r2SCAN predicts that NbPt$_{3}$Zn$_{2}$ in P4/mmm, #123 has a states at the Fermi level per eV per atom of its element (Nb 4d) of 0.88, a states at the Fermi level per eV per atom of its element (Pt 5d) of 0.21 and a states at the Fermi level per eV per atom of its element (Zn 3d) of 0.007.
r2SCAN predicts that Zr$_{2}$PdSb in P2$_{1}$/m, #11 has a states at the Fermi level per eV per atom of its element (Zr 4d) of 1.02, a states at the Fermi level per eV per atom of its element (Pd 4d) of 0.22, a states at the Fermi level per eV per atom of its element (Sb 5s) of 0.010 and a states at the Fermi level per eV per atom of its element (Sb 5p) of 0.088.